Simulation summary

Crystal; Space group; Case; Method; Result
MgCdS2; I-42d; -; LDA; K_0 68 GPa
monoclinic Bi4BrNO4; No. 12; -; PBE; atomic volume 20 Å³/atom
cubic NiRuSi; No. 216; -; r2SCAN; atomic volume 14 Å³/atom
Hf4Ta3; Imm2; at 6 GPa; AM05; atomic volume 19 Å³/atom